Computed values

At the r2SCAN level, SnS doped to 10^19.08 cm⁻³ with sodium and grown at 310 °C with the anion chemical potential a fraction 1 of the way from the anion-poor to the anion-rich limit (remark: an upper limit) shows a log₁₀ of the charge carried by compensating defects in e per cm³ of 12.

At the r2SCAN level, MoS$_{2}$ doped to 10^20.5 cm⁻³ with niobium and grown at 400 °C with the anion chemical potential a fraction 0.3 of the way from the anion-poor to the anion-rich limit (remark: an upper limit) shows a log₁₀ of the charge carried by compensating defects in e per cm³ of 12.